Ti₂VPt in #225, Ag at the Pt position (Ag_Pt), 1 in 8 | DFT (PBEsol) | cell length a 6.177 Å | mean dopant–neighbour distance over the 8 closest atoms 2.719 Å | relative change in volume per atom 0.665 %
K2H4PN in Pm, Ba substituting for K (14-fold site), 1 in 8 | DFT (PBE) | cell length a 5.578 Å | lattice constant b 4.289 Å | unit cell dimension c 6.378 Å | mean dopant–neighbour distance over the 14 closest atoms 3.343 Å | relative change in volume per atom 0.296 %
YScAl₂N₄ in #5, Mg at the Sc position (MgSc) (site 1 of 2), 1 in 4 | DFT (PBEsol) | cell length a 6.244 Å | lattice constant b 12.58 Å | unit cell dimension c 5.330 Å | mean dopant–neighbour distance over the 6 closest atoms 2.213 Å | relative change in volume per atom -0.773 %
YGe₃ in #15, Lu at the Y position (LuY), 1 in 8 | DFT (r2SCAN) | cell length a 4.003 Å | lattice constant b 21.01 Å | unit cell dimension c 3.906 Å | mean dopant–neighbour distance over the 10 closest atoms 3.009 Å | relative change in volume per atom -0.648 %
Ir₁₁Ni in #187 | DFT (PBE) | cell length a 2.736 Å | unit cell dimension c 26.47 Å
Cu2ZnSnSSe3 in Cm | DFT (PBEsol) | cell length a 7.882 Å | lattice constant b 7.939 Å | unit cell dimension c 6.830 Å
CuGaSSe in #24, Zn at the Ga position (ZnGa), 1 in 8 | DFT (PBE) | cell length a 5.491 Å | lattice constant b 5.534 Å | unit cell dimension c 11.06 Å | mean dopant–neighbour distance over the 4 closest atoms 2.410 Å | relative change in volume per atom -0.263 %
MgZnO2 in Cm, In substituting for Mg (site 2 of 3), 1 in 6 | DFT (PBEsol) | cell length a 17.00 Å | lattice constant b 3.303 Å | unit cell dimension c 5.257 Å | mean dopant–neighbour distance over the 4 closest atoms 2.111 Å | relative change in volume per atom 3.669 %
Sc₅InN₆ in #65, Mn at the Sc position (MnSc) (site 1 of 3), 1 in 10 | DFT (r2SCAN) | cell length a 4.532 Å | lattice constant b 13.48 Å | unit cell dimension c 4.530 Å | mean dopant–neighbour distance over the 6 closest atoms 2.216 Å | relative change in volume per atom -1.347 %
HfPtSe₃Te in #156, under -1% of biaxial strain in the (0001) plane | PBE+D3(BJ) | cell length a 3.753 Å | unit cell dimension c 11.51 Å
RbAu in Pm-3m | DFT (r2SCAN) | cell length a 4.101 Å | ρ 6.802 g/cm^3 | average nearest-neighbor distance ⟨dNN⟩ 3.551 Å | mean interatomic distance between rubidium and its 8 nearest neighbouring atoms 3.551 Å; vs measured: a = 4.105 Å (CsCl type), density 6.78 g/cm³ (CsCl type)
Al₄Se₃S in #156, Sn at the Al position (SnAl) (site 1 of 4), 1 in 16 | PBE+D3(BJ) | cell length a 3.705 Å | unit cell dimension c 16.11 Å | mean dopant–neighbour distance over the 4 closest atoms 2.590 Å | relative change in volume per atom 0.828 %